Calculated properties

| crystal | space group | case | theory | remark | substitution energy [eV] |
|---|---|---|---|---|---|
| rhombohedral Ga2Y2Se | R-3m | iodine dopant on a selenium site (I_Se), 1-in-7 replacement | r2SCAN+SOC | doubtful: it includes the strain energy of another functional's geometry | 2.08 |